Calculated properties

crystal, case, functional, net spin moment of the cell [μB], largest spin moment on one atom [μB]
B1 lead telluride, "tungsten dopant on a lead site (WPb), sublattice concentration 1/16", r2SCAN meta-GGA, 4, 2.652